Computed values

magnesium phosphide (Mg<sub>3</sub>P) [Pm-3m, cubic] was studied in r2SCAN, where its VRH Poisson's ratio equals 0.356, its polycrystalline longitudinal sound velocity equals 5.756 km/s, its transverse acoustic velocity v<sub>T</sub> in polycrystalline form equals 2.722 km/s and its θ<sub>D</sub>^el equals 344.0 K.
K2PtCl6-type Rb<sub>2</sub>WCl<sub>6</sub> was studied in r2SCAN, where its VRH Poisson's ratio equals 0.283, its polycrystalline longitudinal sound velocity equals 2.612 km/s, its transverse acoustic velocity v<sub>T</sub> in polycrystalline form equals 1.436 km/s and its θ<sub>D</sub>^el equals 157.7 K.